Computed values

O at the Σ5 symmetric tilt grain boundary on the (210) plane with [001] tilt axis in fcc Ag, one solute atom per 0.75 nm² by PBEsol (remark: the same calculation in r2SCAN missed its lab check) -> segregation energy from interstitial solution in bulk silver to the energetically most favourable site (negative if bound) -0.76 eV